TaNi₅ (Cmmm)
functional: AM05
remark: doubtful: it includes the strain energy of another functional's geometry
formation energy: -0.25 eV/atom

BaSrAg₂Se₃ (Cm)
functional: N12
formation energy: -1.06 eV/atom

KBrI₂ (P6₃/mmc)
functional: r²SCAN+D3(BJ)
formation energy: -1.04 eV/atom

Cd₃Zn₂SSe₄ (R3m)
functional: r²SCAN+rVV10+SOC
formation energy: -0.76 eV/atom

SnHf₂S₂Se₄ (C2)
functional: HSE06+D3(BJ)
formation energy: -1.21 eV/atom

Yb₂Ag₃RuSi₄ (C222)
functional: TPSS
remark: doubtful: it includes the strain energy of another functional's geometry
formation energy: -0.40 eV/atom

NiIr7 (Fm-3m)
functional: PET-OMat-S (machine-learned potential)
formation energy: 0.04 eV/atom

CuC4N3 (Ima2)
functional: LDA
remark: doubtful: it includes the strain energy of another functional's geometry
formation energy: 0.40 eV/atom

Ba₃LaC₄ (I4/mmm)
functional: GGA-PBEsol
remark: doubtful: a missing or small moment may come from starting with too little spin, or none
formation energy: 1.13 eV/atom

chalcopyrite BeSiN2 (I-42d)
functional: GGA-PBEsol
formation energy: -1.37 eV/atom

gallium niobate (GaNbO₄) (C2/m)
functional: optPBE-vdW
formation energy: -2.55 eV/atom

AgYAl₄ (Immm)
functional: GGA-PBEsol
formation energy: -0.21 eV/atom

Cd3S2Te (R3m)
functional: GGA-PBEsol
formation energy: -0.52 eV/atom

NiCuP2 (P-3m1)
functional: LDA
remark: doubtful: it includes the strain energy of another functional's geometry
formation energy: -0.26 eV/atom

magnesium hafnate (MgHfO₃) (Cmcm)
functional: LDA
remark: doubtful: it includes the strain energy of another functional's geometry
formation energy: -3.35 eV/atom

CaFeMnP2 (I-4m2)
functional: r²SCAN
formation energy: -0.70 eV/atom